{"formula": "Cs2TlMoF6", "sg": "Fm-3m", "xc": "r2SCAN+U", "density [g/cm³]": 5.40, "energy above competing phases [meV/atom]": -41, "expt.": "density 5.32 g/cm³ (elpasolite, powder)"}
{"formula": "K3Pd(CN)3", "sg": "No. 189", "xc": "DFT (r2SCAN)", "density [g/cm³]": 2.31, "energy above competing phases [meV/atom]": 69, "cohesive energy [eV/atom]": 4.77}
{"formula": "Ba4MnO5", "sg": "No. 59", "xc": "r2SCAN+U", "density [g/cm³]": 5.90}
{"formula": "Li3W2N4", "sg": "No. 166", "xc": "DFT (r2SCAN)", "density [g/cm³]": 8.98, "cohesive energy [eV/atom]": 5.21, "states at Fermi level [per eV per atom]": 0.20}
{"formula": "Zr2TiSi6", "sg": "No. 63", "xc": "DFT (PBE)", "density [g/cm³]": 4.59, "energy above competing phases [meV/atom]": 12, "cohesive energy [eV/atom]": 5.62, "states at Fermi level [per eV per atom]": 0.23}
{"formula": "CsVF3", "sg": "P63/mmc", "xc": "DFT (r2SCAN)", "density [g/cm³]": 4.42, "energy above competing phases [meV/atom]": 7, "cohesive energy [eV/atom]": 4.65}
{"formula": "La2Hf3N6", "sg": "No. 139", "xc": "DFT (r2SCAN)", "density [g/cm³]": 9.31, "cohesive energy [eV/atom]": 6.69, "states at Fermi level [per eV per atom]": 0.01}
{"formula": "Cu(OCN)2", "sg": "No. 12", "xc": "r2SCAN+rVV10", "density [g/cm³]": 2.89, "energy above competing phases [meV/atom]": 207, "cohesive energy [eV/atom]": 5.36}
{"formula": "CsFeO2", "sg": "I-42d", "xc": "PBE+U", "density [g/cm³]": 4.81}
{"formula": "K3Gd2Cu2Mo4O20", "sg": "P1", "xc": "DFT (r2SCAN)", "density [g/cm³]": 4.34, "energy above competing phases [meV/atom]": 66, "cohesive energy [eV/atom]": 5.33, "states at Fermi level [per eV per atom]": 0.13}
{"formula": "CaFeSi", "sg": "No. 129", "xc": "DFT (r2SCAN)", "density [g/cm³]": 3.57, "energy above competing phases [meV/atom]": 50, "cohesive energy [eV/atom]": 4.17, "states at Fermi level [per eV per atom]": 0.09}
{"formula": "BeSiN2", "sg": "No. 156", "xc": "DFT (r2SCAN)", "density [g/cm³]": 3.22, "energy above competing phases [meV/atom]": 176, "cohesive energy [eV/atom]": 5.73, "expt.": "BeSiN2 (wurtzite, P63mc): density 3.12 g/cm³ (pycnometric)"}
{"formula": "Pd2RhTe2", "sg": "No. 164", "xc": "r2SCAN+rVV10", "density [g/cm³]": 9.58, "cohesive energy [eV/atom]": 4.10, "states at Fermi level [per eV per atom]": 0.501}
{"formula": "RbBiO2", "sg": "No. 166", "xc": "r2SCAN+rVV10", "density [g/cm³]": 7.41, "energy above competing phases [meV/atom]": 122, "cohesive energy [eV/atom]": 3.66}
{"formula": "CsPCl6", "sg": "R-3m", "xc": "DFT (r2SCAN)", "density [g/cm³]": 2.71}
{"formula": "HfTiNi6", "sg": "P4/mmm", "xc": "DFT (r2SCAN)", "density [g/cm³]": 10.00, "energy above competing phases [meV/atom]": 32, "cohesive energy [eV/atom]": 5.32, "states at Fermi level [per eV per atom]": 0.19}
{"formula": "Rb2SnI6", "sg": "No. 14", "xc": "r2SCAN+rVV10", "density [g/cm³]": 4.64, "energy above competing phases [meV/atom]": -32, "cohesive energy [eV/atom]": 2.56}
{"formula": "CdMn3FeTaO8", "sg": "No. 160", "xc": "DFT (r2SCAN)", "density [g/cm³]": 6.26, "cohesive energy [eV/atom]": 5.35}
{"formula": "RbLuCl4", "sg": "P2/c", "xc": "r2SCAN+rVV10", "density [g/cm³]": 3.62, "energy above competing phases [meV/atom]": 45, "cohesive energy [eV/atom]": 4.30}
{"formula": "Li2AuSn", "sg": "No. 216", "xc": "DFT (r2SCAN)", "density [g/cm³]": 8.05, "energy above competing phases [meV/atom]": -56, "cohesive energy [eV/atom]": 3.01, "states at Fermi level [per eV per atom]": 0.24}
{"formula": "VRuRhZn", "sg": "P4/nmm", "xc": "DFT (r2SCAN)", "density [g/cm³]": 10.03, "energy above competing phases [meV/atom]": -36, "cohesive energy [eV/atom]": 4.94, "states at Fermi level [per eV per atom]": 0.13}
{"formula": "PuNb2O6", "sg": "No. 26", "xc": "DFT (r2SCAN)", "density [g/cm³]": 7.15, "energy above competing phases [meV/atom]": 42, "cohesive energy [eV/atom]": 6.75, "states at Fermi level [per eV per atom]": 0.41}
{"formula": "SrY2ThO6", "sg": "No. 156", "xc": "DFT (r2SCAN)", "density [g/cm³]": 6.59, "energy above competing phases [meV/atom]": 145, "cohesive energy [eV/atom]": 6.95}
{"formula": "Li3Mn4Ni4Ge4", "sg": "No. 121", "xc": "DFT (r2SCAN)", "density [g/cm³]": 6.67, "cohesive energy [eV/atom]": 3.80, "states at Fermi level [per eV per atom]": 0.25}